According to r²SCAN+rVV10, an M-phase (P21/c) ZrO$_2$ (111) film with 5 layers of metal ions and vacuum on both sides (biaxially strained by -1.5%, no adsorbates) (remark: the same calculation in HSE06 missed its lab check; the k-mesh can miss a band edge) has a mean bulk-based ionization potential (IP) of the top and bottom surfaces of 7.37 eV.

At the DD-PBE0 on HSE06 geometries level, the N–Si complex (N$_{O}$–Si$_{Hf}$) in baddeleyite-type HfO$_2$ (charge 0, spin 1/2, on the O site with 4 Hf at a mean 2.20 Å, about C1 symmetry, nucleus: Hf with 6 O at 2.03 to 2.23 Å and 1 N at 2.44 Å, 2.44 Å from the atom with the most spin) (remark: this charge is never the stable one) shows a spin-up minus spin-down electron count in the atom's Voronoi cell of 0.004 electrons.

At the HSE06+rVV10 on r²SCAN+rVV10 geometries level, one Rh atom on a free-standing trigonal-prismatic (1H) MoSe$_2$ monolayer missing one Se atom from its upper face (at the site where it settles coming from above, 80 atoms per repeat unit of the sheet) shows a highest occupied eigenvalue aligned to the electrostatic vacuum potential on the atom's side of -5.69 eV and a lowest unoccupied molecular orbital (LUMO) energy with respect to the vacuum on the atom's side of the sheet of -4.16 eV.

According to r²SCAN, Hg on Ge's site in diamond-cubic Ge [Fd-3m] (net spin 2 μB at charge 0 and 1 μB at charge -1) (remark: the spin is unsure; less sure for a partly filled level; depends on the cell's size; a real capture probably passes through an excited state; the carrier changes its orbital on the way; from an extrapolated curve; such barriers missed their lab check, and real ones can be far lower) has a classical hole-capture energy barrier from the crossing of the configuration-coordinate curves, initial charge -1 of 0.10 eV.

At the HSE06 level, a vacancy of C next to a vacancy of Si in 3C-SiC [F-43m] (3C polytype, charge -1, spin 1/2, about Cs symmetry, nucleus: C with 3 Si at 1.79 to 1.80 Å, 3.3 Å from the atom with the most spin, mean of 2 alike) shows an isotropic HFCC for ¹³C of 29.3 MHz, an anisotropic ¹³C HFC A$_{aniso}$ (A∥ = A$_{iso}$ + 2A_aniso) of 6.89 MHz, a spin-up minus spin-down electron count in the atom's Voronoi cell of 0.075 electrons, a s-orbital spin population in the atom's PAW sphere of 0.005 electrons and a p contribution to the site's PAW-sphere spin magnetisation of 0.039 electrons.

At the optB88-vdW on rev-vdW-DF2 geometries level, an ordered monolayer of the thiol C8H18S (R-SH → RS* + H*, R = octyl, H* on a surface anion) on bare rutile SnO2(110) (Γ = 4.66 molecules nm⁻², 2/cell) (remark: not checked against measurements; sensitive to the slab's thickness; the slab's gap closes, so charge may pass between its sides) shows a per-molecule reaction energy ΔE$_r$ (from the uncoated surface and gaseous reactant, ΔE$_r$ < 0 favorable) of -2.14 eV.

At the rev-vdW-DF2//r²SCAN+rVV10 level, the reaction Ru(chd)(CO)3 → Ru(chd)(CO)2* + CO* (Ru(chd)(CO)3 = tricarbonyl(1,3-cyclohexadiene)ruthenium) at a full inhibitor layer of 3-hexyne (bound by hexyne → C6H9* + ½ H2; 3.2 per nm²) on bare Ru(0001) (1.57 nm² cell) (remark: not checked against measurements) shows an energy change of reaction from isolated reactants to adsorbed products of -0.09 eV.

According to LAK on r²SCAN geometries, an O atom (bonded to 2 In, 1 Ga and 1 Zn at 1.93 to 2.47 Å) in amorphous multicomponent oxide with In, Ga and Zn cations in a mole ratio of 3:1:2 (no defects, quench #4) (remark: such values missed their lab check; a learned potential made the glass) has a ¹⁷O quadrupolar coupling constant C_Q of 1.70 MHz.

According to PBEsol ΔSCF on r²SCAN+rVV10 geometries, an N atom (bonded to N) of intact adsorbed N2 on Ir(111), with a quarter layer of O in fcc hollows (2×2) (coverage 0.98 per nm²) has a N 1s core-level binding energy (CLBE, Fermi-level reference, aligned to one measured peak) of 398.96 eV.

According to transition-state theory on r²SCAN+rVV10, (cyclopentadienyl)trimethoxohafnium adsorbed on a full inhibitor layer of bis(dimethylamino)dimethylsilane (bound by SiMe2(NMe2)2 + H* → SiC4H12N* + C2H7N; 2.1 per nm²), less one molecule per cell, on a-SiO$_2$ (4.1 OH/nm²) (surface cell area 1.45 nm²) (remark: not checked against measurements; one patch of a glass that a learned potential made; the reference layer relaxed to a lower form; the slab has a lower form; with estimated vibrations) has an Arrhenius parameter E$_a$ of molecular desorption at 250 °C of 0.77 eV, a log10(A$_{des}$ / s⁻¹) for molecular desorption at 250 °C of 18.3, a lg(k$_{des}$/s⁻¹), molecular desorption, T = 150 °C of 9.1, a lg(k$_{des}$/s⁻¹), molecular desorption, T = 250 °C of 10.9 and a lg(k$_{des}$/s⁻¹), molecular desorption, T = 350 °C of 12.1.

According to one-shot HSE06 on r²SCAN+rVV10 orbitals and geometries, a free-standing (11-20) film of 10 cation layers cut from wurtzite (P63mc) ZnO (with 3 H2O taken up on each face per 29 Å² cell) (remark: not checked against measurements; some molecules are loosely bound and turn easily; sensitive to the arrangement of H; the k-mesh can miss a band edge) has an E$_{vac}$ − E$_{CBM}$(bulk) averaged over both faces of 3.87 eV.

At the ωB97M-V/SMD//B3LYP-D4 level, the aqueous cleavage of the Si-N bond of Si(NH2)3-N(SiH3)2 (a cluster model of silicon nitride) by H2PO4⁻ (3 further explicit waters, etchant at 1 mol/L, associative path) (remark: this method missed its lab check) shows a G(product complex) − G(separated reactants) at 25 °C of -66.5 kJ/mol.

At the B3LYP-D4/C-PCM with no outer waters level, the aqueous species CrF$_3$(H$_2$O)⁻ (square planar, quintet) shows a distance from the most positive H to its bonded O atom of 0.971 Å, an E$_{ZPE}$ of 76.1 kJ/mol and a Cr coordination number of 4.

At the HSE06+D3(BJ)//r²SCAN+rVV10 level, Ru_2 cluster on monolayer MoS$_2$ (minimum-energy configuration found, non-reacted with the surface) (remark: the same calculation in r2SCAN+rVV10 missed its lab check; a much lower form may have been missed; rests on an intact structure that is metastable against reacting with the surface) shows an E$_b$/n relative to isolated adatoms (positive = attractive) of 0.27 eV, an adatom detachment energy (one atom, final state an isolated adatom) of 0.53 eV and an average binding energy per atom of the supported cluster, free-atom reference (positive = bound) of 2.97 eV.

At the PBEsol level, vacancies created by randomly removing Si atoms in TaSi$_2$ [P6$_2$22, no. 180] (concentration 18% on the silicon sublattice, 12.2 per 100 sites overall) shows an electronic density of states at the Fermi energy, N(E$_F$) of 0.43 states/(eV atom).

At the LAK on r²SCAN geometries level, an In atom (bonded to 5 O; to 6 O without the defect; 3.43 Å from the defect) at interstitial H (charge -1; as H on metal; nearest metals In at 1.9 Å, In at 2.0 Å, In at 2.8 Å, In at 3.1 Å and In at 3.4 Å) in amorphous multicomponent oxide with In, Ga and Zn cations in a mole ratio of 2:2:1 (remark: such values missed their lab check, which had only other elements; a learned potential made the glass; usually not the lowest form at this charge; the sign means little, as η is near 1) shows a C_Q (e²qQ/h) of ¹¹⁵In of -251 MHz.